DFT results

Q: What does PET-OMat-S (machine-learned potential) give for TlAlPAs (Pmm2)?
A: The atomic volume is 25.7 Å3/atom.